First-principles data

formula & case & method & remark & result \\
\hline
atomic N adsorbed on bare Rh(111) & coverage 1.01 per nm² & vdW-DF2 & the same calculation in r2SCAN+rVV10 missed its lab check & energy of adsorption, negative when adsorption is favorable -5.16 eV; adsorption energy referenced to half a gas-phase N$_2$ molecule -0.04 eV \\
HfCl$_4$ adsorbed on the hydroxylated (10-10) surface of wurtzite ZnO carrying 3.0 terminal OH, 3.0 bridging OH and 3.0 H$_2$O per nm² & associative (non-dissociative) adsorption at 0.75 nm⁻² & RPA+rSE@PBEsol//r²SCAN+rVV10 & not checked against measurements; a bond of the surface opens & energy of adsorption, negative when adsorption is favorable -2.38 eV \\